interfacial Al in coherently matched Ir(111)/Ru(0001) (interfacial solute density of one atom per 0.77 nm², 1:1 surface cells in coincidence at 0°, ruthenium layer strained by 0.5% and 0.5%) was studied in DFT (PBEsol) (remark: not checked against measurements; an idealized interface, with no sites tried inside the Ru), where its segregation energy from a substitutional site in bulk Ir (negative if bound) (most stable site) equals 0.04 eV.